Simulation summary

a-Si16As22Se62 was studied in r2SCAN+rVV10 (remark: a learned potential made the glass; this method failed its lab check; its conductivities tend to be low), where its Allen-Feldman thermal conductivity at 300 K equals 0.140 W/(m K) and its thermal diffusivity at 300 K equals 0.112 mm²/s.